{"compound": "orthorhombic Pb2Ti2N3F3", "space_group": "Pmmm, #47", "system": "fixed Pb2Zr2N3F3 cell", "method": "r2SCAN", "calculated E_gap [eV]": 0.15}
{"compound": "Ta2O5", "space_group": "Pmmn", "system": "-0.5% biaxial strain in the (001) plane", "method": "HSE06@PBE", "calculated E_gap [eV]": 4.12, "measured": "unstrained Ta2O5 (phase not stated): band gap = 3.9 eV"}